Calculated properties

According to r2SCAN+rVV10, tetragonal Ta₃Ir₄Al₂Sb₃ (#123) has a crystal density of 13.82 g/cm^3, an energy relative to competing phases of 460 meV atom⁻¹, a cohesive energy (E_coh) of 6.14 eV per atom and an electronic DOS g(E_F) of 0.50 per eV per atom.
At the r²SCAN level, orthorhombic TiMoN₂ (#62) shows a crystal density of 7.39 g/cm^3, an energy relative to competing phases of 60 meV atom⁻¹, a cohesive energy (E_coh) of 6.16 eV per atom and an electronic DOS g(E_F) of 0.16 per eV per atom.
According to r²SCAN, trigonal Zr₃CoAl₅ (#164) has a crystal density of 5.08 g/cm^3, an energy relative to competing phases of -4 meV atom⁻¹, a cohesive energy (E_coh) of 5.00 eV per atom and an electronic DOS g(E_F) of 0.50 per eV per atom.
According to r2SCAN+rVV10, cubic BiInSn₆Te₈ (#225) has a crystal density of 6.68 g/cm^3, a cohesive energy (E_coh) of 3.16 eV per atom and an electronic DOS g(E_F) of 0.003 per eV per atom.
According to r2SCAN+U, monoclinic Bi₁₄Mg₃Ni₅As₂O₄₈ (#3) has a crystal density of 7.94 g/cm^3 and an energy relative to competing phases of 49 meV atom⁻¹.
At the r²SCAN level, rhombohedral Os₃Te₂Se₆ (#148) shows a crystal density of 8.96 g/cm^3, an energy relative to competing phases of 94 meV atom⁻¹, a cohesive energy (E_coh) of 4.13 eV per atom and an electronic DOS g(E_F) of 0.50 per eV per atom.
At the r2SCAN+rVV10 level, orthorhombic K₂CuZnAlTe₄ (#23) shows a crystal density of 4.59 g/cm^3, an energy relative to competing phases of 31 meV atom⁻¹ and a cohesive energy (E_coh) of 3.13 eV per atom.
According to r2SCAN+U, orthorhombic NiVO₄ (#63) has a crystal density of 4.31 g/cm^3.
At the r2SCAN+rVV10 level, hexagonal K₃Al₂F₉ (#176) shows a crystal density of 2.09 g/cm^3 and a cohesive energy (E_coh) of 4.83 eV per atom.
At the r²SCAN level, monoclinic Hf₁₂Ti₃₅Ru (#6) shows a crystal density of 7.33 g/cm^3, an energy relative to competing phases of 66 meV atom⁻¹, a cohesive energy (E_coh) of 5.12 eV per atom and an electronic DOS g(E_F) of 0.88 per eV per atom.
At the r²SCAN level, trigonal ordered Hf₁.₅Zr₁.₅Mo₂N₃S₄Br₂F (#143) shows a crystal density of 5.44 g/cm^3, an energy relative to competing phases of 21 meV atom⁻¹ and a cohesive energy (E_coh) of 5.64 eV per atom.
At the r2SCAN+U level, orthorhombic LiFeGeO₄ (#62) shows a crystal density of 4.50 g/cm^3 and an energy relative to competing phases of 17 meV atom⁻¹.